Calculated properties

BiI3 (Cmcm) | HSE | calculated band gap: 2.44 eV; vs experiment: BiI3 (R-3): band gap = 1.67 eV
Pb3ZnTi4O12 (R3) | r²SCAN | calculated band gap: 2.65 eV